DFT results

single Ag adatom on clean ZrN(100) / r²SCAN+rVV10 (remark: the program warned about an electronic state) / nearest-neighbor Zr distance at the lowest-energy site 3.01 Å / adsorption height at the most stable site, measured from the clean surface's topmost atom 2.51 Å / q_Bader at the most stable adsorption site -0.58 e / abs(m_s) of the adatom from Hirshfeld partitioning, lowest-energy adsorption site 0.00 μB
Nb adatom on Zr(0001) / PBEsol / nearest Zr neighbor distance in the transition-state geometry of the most favorable hop 2.45 Å / adatom height at the transition state of the easiest hop, relative to the clean surface's outermost atom 1.78 Å / unsigned Hirshfeld spin moment of the adatom in the transition state for the easiest hop 1.22 μB